First-principles data

alpha-quartz silica, complex formed by a fluorine atom occupying an oxygen lattice site and a sulfur atom occupying an oxygen lattice site, in the q = -1 charge state; r2SCAN meta-GGA; QTAIM charge of a single Si atom 0.4 Å away from the defect centre 2.62 e; QTAIM charge of a single O atom 1.8 Å away from the defect centre -1.61 e; QTAIM charge of a single O atom 2.0 Å away from the defect centre -1.61 e; QTAIM charge of a single Si atom 2.1 Å away from the defect centre 2.21 e; QTAIM charge of a single O atom 3.0 Å away from the defect centre -1.62 e; QTAIM charge of a single O atom 3.1 Å away from the defect centre -1.62 e